Simulation summary

Within DFT (r2SCAN), AuIn2 [P21/m] is found to have a magnetic moment of 0.0 μB/atom.
Within DFT (r2SCAN), LiTi4CuAs2 [I4/mcm] (remark: the magnetic order is undecided) is found to have a magnetic moment of 0.0 μB/atom.
rubidium perchlorate [F-43m] was studied in DFT-PBE, where its magnetic moment equals 0.0 μB/atom.
Within r2SCAN+rVV10, Sc4N2S3 [C2/m] is found to have a magnetic moment of 0.0 μB/atom.